First-principles data

Within DFT (r2SCAN), a free-standing (111) nanofilm (thickness 1.07 nm) of nickel monoaluminide [Pm-3m] (13 atomic layers, Al-terminated on both sides, ordered F adlayer of 7.1 atoms/nm² on the top surface, T = 300 K, transport along [10-1], projected onto atomic spheres) is found to have a fraction of the ballistic conductance carried by the adsorbed F atoms of 1.0 %, a layer-resolved ballistic conductance fraction (layer 1 from the top, Al plane) of 1.4 %, a layer-resolved ballistic conductance fraction (layer 2 from the top, Ni plane) of 14.2 %, a layer-resolved ballistic conductance fraction (layer 3 from the top, Al plane) of 1.7 %, a layer-resolved ballistic conductance fraction (layer 4 from the top, Ni plane) of 16.0 % and a layer-resolved ballistic conductance fraction (layer 5 from the top, Al plane) of 1.4 %.